Computed values

Ac2GeTe7 (Cmm2, no. 35), wavelength: 633, thickness: 10; DFT-r2SCAN; lowest of the three principal plasma energies 0.65 eV; optical transmission window width above the lowest-energy plasmon 0.00 eV; optical reflectivity at a wavelength of 633 nm 41 %; localised surface plasmon Q factor (−ε1/ε2) for 633 nm light 0.00; CIE 1976 lightness (L*) 67; a* (CIE 1976 L*a*b*) 6
NaP2SbSe6 (P21/c, no. 14); r²SCAN+rVV10; ρ 4.48 g/cc; decomposition energy (negative if stable) -24 meV per atom; E_coh 3.13 eV atom⁻¹
ordered Na0.5Li2.5As (R-3m, no. 166); DFT-r2SCAN; static dielectric constant 21
BNaO4Ti (Pnma, no. 62); DFT-HSE06; calculated smallest direct gap 4.44 eV
Mg6AuGa2 intermetallic (P-62m, no. 189); DFT-r2SCAN; bandwidth of hyperbolic dispersion 0.00 eV; CIELAB chroma C*ab 2; CIE 1976 lightness (L*) 90; a* (CIE 1976 L*a*b*) 1; b* (yellowness/blueness) 2; lowest of the three principal plasma energies 4.73 eV
Ba3Pt2Bi3 (Cm); r²SCAN with spin-orbit coupling; average band spin splitting at the Fermi energy calculated with r2SCAN 122 meV
yttrium nickel copper silicide Y4NiCu3Si4 (P-6m2, no. 187), wavelength: 633, thickness: 10; DFT-PBEsol; lowest of the three principal plasma energies 1.68 eV; Ep,mid/Ep,max of the three principal plasma energies 1; optical reflectivity at a wavelength of 633 nm 56 %; localised surface plasmon Q factor (−ε1/ε2) for 633 nm light 0.51; CIE 1976 lightness (L*) 73; a* (CIE 1976 L*a*b*) 8
lutetium scandium aluminum oxide LuScAl2O6 (P21/m, no. 11), temperature: 300; Boltzmann equation in PET-MAD, on a structure that the potential relaxed and DFT didn't; relative coherence contribution to the lattice thermal conductivity at 300 K (BTE, machine-learned potential) 8 %; 4ph share of the total scattering rate of heat-carrying phonons at 300 K (phonon BTE with an ML potential) 2 %; Λ at κ_cum/κL = 0.5 (MLP-based phonon BTE, 300 K) 42.1 nm